Simulation summary

[transition-state theory on rev-vdW-DF2//r2SCAN+rVV10 (no better than guessing on published processes)] bare Cu(111) vs. amorphous Si3N4 (4.3 nm⁻² NH2, 4.3 nm⁻² NH), initial uptake of tetrakis(tert-butoxo)hafnium after the inhibitor pyridine (100 Pa; a full layer wherever it stays), precursor at 10 Pa (remark: this method missed its lab check on sticking probabilities; first steps on ideal surfaces, not a film's selectivity; one patch of a glass that a learned potential made; the slab has a lower form; this approach missed its lab check on selectivity; uptake on Cu(111) is rough): log10 of the Cu(111)/Si3N4 uptake rate ratio at 150 °C = -2.0